First-principles data

Sc₁₀RuRhPd₆CuHg (space group P4mm, tetragonal), hydrogen interstitial (Hᵢ); DFT (r2SCAN); binding energy of one added H atom 0.55 eV; volume that one added H atom takes up 2.5 Å³
Co₂Be₃ (space group R3̄m, rhombohedral), hydrogen interstitial (Hᵢ); DFT (r2SCAN) (remark: in a cell of 30 atoms); binding energy of one added H atom -0.28 eV; volume that one added H atom takes up 3.7 Å³
Ca₃Zn₄Ga₇ (space group Immm, orthorhombic), hydrogen interstitial (Hᵢ); DFT (r2SCAN); binding energy of one added H atom -0.21 eV; volume that one added H atom takes up 5.8 Å³; change of the cell's net moment with one H atom added 0.00 μB
scheelite-type strontium molybdate (space group I4₁/a, tetragonal), hydrogen interstitial (Hᵢ); r2SCAN+U; binding energy of one added H atom -0.67 eV; volume that one added H atom takes up 3.0 Å³; change of the cell's net moment with one H atom added 1 μB
Pb₆YTe₇ (space group R3̄, rhombohedral), hydrogen interstitial (Hᵢ); r2SCAN+rVV10 (remark: in a cell of 14 atoms); binding energy of one added H atom -0.17 eV; volume that one added H atom takes up 5.1 Å³
thulium antimonide (space group Fm3̄m, cubic), hydrogen interstitial (Hᵢ); r2SCAN+rVV10 (remark: 4f moments left out); binding energy of one added H atom -0.99 eV; volume that one added H atom takes up -1.3 Å³; change of the cell's net moment with one H atom added 0.00 μB
ordered In₀.₂₅Al₀.₇₅N (space group Pmn2₁, orthorhombic), hydrogen interstitial (Hᵢ); DFT (r2SCAN) (remark: may include the filling of a band); binding energy of one added H atom -2.40 eV
BiInTe2 (space group R-3m), interstitial H; r2SCAN+rVV10; binding energy of one added H atom -1.05 eV; volume that one added H atom takes up -1.5 Å³
ScMg2 (space group P4/nmm), interstitial H; DFT (r2SCAN); binding energy of one added H atom 1.07 eV; volume that one added H atom takes up 1.8 Å³; change of the cell's net moment with one H atom added -0.79 μB
NaAlTe₂ (space group I4/mcm, tetragonal), hydrogen interstitial (Hᵢ); r2SCAN+rVV10; binding energy of one added H atom -1.49 eV; volume that one added H atom takes up 46.5 Å³; change of the cell's net moment with one H atom added 1 μB
Ti₃Fe₉Al₄ (space group P4/mmm, tetragonal), hydrogen interstitial (Hᵢ); DFT (r2SCAN); binding energy of one added H atom -0.12 eV; volume that one added H atom takes up 2.9 Å³; change of the cell's net moment with one H atom added 0.17 μB; net moment lost on adding one H atom -0.17 μB
half-Heusler titanium cobalt antimonide (space group F4̄3m, cubic), hydrogen interstitial (Hᵢ); DFT (r2SCAN); binding energy of one added H atom -1.31 eV; volume that one added H atom takes up 3.0 Å³; change of the cell's net moment with one H atom added 0.00 μB
ordered HfGe₀.₅Si₀.₅O₄ (space group I4̄, tetragonal), hydrogen interstitial (Hᵢ); DFT (r2SCAN); binding energy of one added H atom -2.93 eV; volume that one added H atom takes up 8.0 Å³; change of the cell's net moment with one H atom added 1 μB
Nb₆BiTe (space group Pm3̄, cubic), hydrogen interstitial (Hᵢ); DFT (r2SCAN) (remark: in a cell of 8 atoms); binding energy of one added H atom 0.04 eV; volume that one added H atom takes up 3.3 Å³
Y₂Mg₇ (space group R3m, rhombohedral), hydrogen interstitial (Hᵢ); DFT (r2SCAN) (remark: in a cell of 18 atoms); binding energy of one added H atom 1.14 eV; volume that one added H atom takes up 1.0 Å³
PrNiB (space group P4/nmm, tetragonal), hydrogen interstitial (Hᵢ); MS2 (remark: in a cell of 24 atoms); binding energy of one added H atom 0.75 eV; volume that one added H atom takes up -4.5 Å³
CrTi₂N₃ (space group P4/nmm, tetragonal), hydrogen interstitial (Hᵢ); DFT (r2SCAN); binding energy of one added H atom -2.23 eV; volume that one added H atom takes up 4.2 Å³; change of the cell's net moment with one H atom added 0.29 μB
Sc6Nb21C26 (space group Fm-3m), interstitial H; DFT (LDA); binding energy of one added H atom 1.29 eV; volume that one added H atom takes up 0.0 Å³; change of the cell's net moment with one H atom added 0.00 μB
TiW2B4 (space group Pmma), interstitial H; DFT (r2SCAN); binding energy of one added H atom -1.60 eV; volume that one added H atom takes up 1.9 Å³; change of the cell's net moment with one H atom added 0.00 μB
W₇Tc₅Zn₂Si₂₂ (space group Cmmm, orthorhombic), hydrogen interstitial (Hᵢ); DFT (r2SCAN); binding energy of one added H atom -1.33 eV; volume that one added H atom takes up 3.7 Å³; change of the cell's net moment with one H atom added 0.00 μB
La₃Pd₂Ga (space group Cmcm, orthorhombic), hydrogen interstitial (Hᵢ); DFT (r2SCAN); binding energy of one added H atom 0.81 eV; volume that one added H atom takes up 1.7 Å³; change of the cell's net moment with one H atom added 0.00 μB
Ir₅Be₃Si₂ (space group R3̄m, rhombohedral), hydrogen interstitial (Hᵢ); DFT (r2SCAN); binding energy of one added H atom -1.45 eV; volume that one added H atom takes up 3.2 Å³; change of the cell's net moment with one H atom added 0.00 μB
Sc7Hf12ZrMo4N24 (space group C2), interstitial H; DFT (r2SCAN); binding energy of one added H atom -1.55 eV; volume that one added H atom takes up 3.9 Å³; change of the cell's net moment with one H atom added 0.00 μB
CuGe₂P₃ (space group Cc, monoclinic), hydrogen interstitial (Hᵢ); DFT (r2SCAN) (remark: may include the filling of a band); binding energy of one added H atom -1.22 eV
Os₂VGa (space group Fm3̄m, cubic), hydrogen interstitial (Hᵢ); DFT (r2SCAN); binding energy of one added H atom -1.27 eV; volume that one added H atom takes up 3.4 Å³; change of the cell's net moment with one H atom added 0.85 μB
BiInSn₆Te₈ (space group Pm, monoclinic), hydrogen interstitial (Hᵢ); DFT (r2SCAN) (remark: may include the filling of a band); binding energy of one added H atom -0.98 eV
Sr3Ca3RhPd2 (space group Pnma), interstitial H; DFT (r2SCAN); binding energy of one added H atom 0.74 eV; volume that one added H atom takes up 4.4 Å³; change of the cell's net moment with one H atom added 0.00 μB
YCo₂Ga (space group Pmma, orthorhombic), hydrogen interstitial (Hᵢ); DFT (r2SCAN); binding energy of one added H atom 0.19 eV; volume that one added H atom takes up 3.4 Å³; change of the cell's net moment with one H atom added 1.56 μB; net moment lost on adding one H atom -1.56 μB
OsBeSi (space group Ama2, orthorhombic), hydrogen interstitial (Hᵢ); DFT (r2SCAN); binding energy of one added H atom -1.56 eV; volume that one added H atom takes up 3.4 Å³; change of the cell's net moment with one H atom added 0.00 μB
Ta₄C₃N (space group Pm3̄m, cubic), hydrogen interstitial (Hᵢ); DFT (r2SCAN); binding energy of one added H atom -2.19 eV; volume that one added H atom takes up 4.2 Å³; change of the cell's net moment with one H atom added 0.00 μB
Cr₃Si₅B (space group C2, monoclinic), hydrogen interstitial (Hᵢ); DFT (r2SCAN); binding energy of one added H atom -0.77 eV; volume that one added H atom takes up 2.5 Å³; change of the cell's net moment with one H atom added -1.01 μB
B20 RhSi (space group P213), interstitial H; DFT (r2SCAN); binding energy of one added H atom -1.32 eV; volume that one added H atom takes up 3.4 Å³; change of the cell's net moment with one H atom added 0.00 μB